DFT results

Li2InSbSe4 (I-4m2), (100) surface, 13.9 Å film / DFT (LDA) (remark: doubtful) / work function: 5.0 eV
CaHf4Zn5 (P4/mmm, tetragonal), (110) slab, 4.7 Å film / DFT-r2SCAN / work function: 3.8 eV
SrLaTeSe (R3m, rhombohedral), (11-20) slab, 6.6 Å film / r²SCAN+rVV10 / work function: 2.5 eV
Au5Cu6Zn (Immm, orthorhombic), (001) slab, 17.7 Å film / vdW-DF2 / work function: 5.1 eV
Ag4Zn2Ga5 (C2/m), (001) surface, 12.6 Å film / DFT-r2SCAN / work function: 4.4 eV
beta-MoB (Cmcm, orthorhombic), (100) slab, 9.4 Å film / DFT-HSE06 / work function: 4.3 eV
AgZn4 (C2/m, monoclinic), (001) slab, 5.5 Å film / DFT-PBEsol / work function: 4.2 eV
Ta5Nb2Ni6, (10-11)-cut slab, about 8 Å thick (on the ordered crystal's own axes), with Mo for the outermost Nb / DFT-r2SCAN / work function: 4.5 eV
IrCo4Ag3 (P3m1), (11-20) surface, 6.7 Å film / r²SCAN+rVV10 / work function: 4.4 eV
Ti3Nb2Ru5 (P4/mmm, tetragonal), (110) slab, 6.5 Å film / DFT (LDA) / work function: 4.4 eV
La3Au2Ag3 (P-62m, hexagonal), (10-10) slab, 12.9 Å film / DFT-HSE06 / work function: 2.9 eV
MnFe3PtNi3 (P4mm, tetragonal), (110) slab, 5.5 Å film / DFT-PBEsol / work function: 4.8 eV
Pd6SnTe2 (P-62m), (10-10) surface, 12.9 Å film / DFT-r2SCAN / work function: 4.5 eV
ScAuAg (P4/nmm, tetragonal), (100) slab, 8.8 Å film / DFT-PBEsol / work function: 3.9 eV
Hf3Mn2Ir (P4/mmm), (110) surface, 8.9 Å film / GAM / work function: 4.1 eV
Ru2Co3Al5 (P4/mmm, tetragonal), (101) slab, 11.3 Å film / DFT (LDA) / work function: 4.2 eV
bcc V, (111) slab, 7.7 Å film / HSE12 / work function: 4.0 eV; vs expt.: V (Im-3m): work function 4.11 eV (approximate, photoelectric threshold)
Zr2RhAu6 (C2/m, monoclinic), (001) slab, 12.5 Å film / r²SCAN+rVV10 / work function: 4.8 eV
Ti3C (Immm, orthorhombic), (010) slab, 12.5 Å film / DFT-r2SCAN / work function: 3.6 eV
Pt3Au (Pmmm), (110) surface, 6.9 Å film / TASK / work function: 5.4 eV
FeCo2 (C2/m), (001) surface, 7.9 Å film / SOGGA / work function: 4.3 eV
Ag5Al2 (R-3m, rhombohedral), (10-11) slab, 12.5 Å film / DFT-PBEsol / work function: 4.4 eV
AgCuAu2Sn2 (Cmme, orthorhombic), (110) slab, 5.3 Å film / DFT-r2SCAN / work function: 4.5 eV
Mn2Ga2Si, (0001)-cut slab, about 10 Å thick (on the ordered crystal's own axes), with Pb for the outermost Ga / vdW-DF-cx / work function: 4.1 eV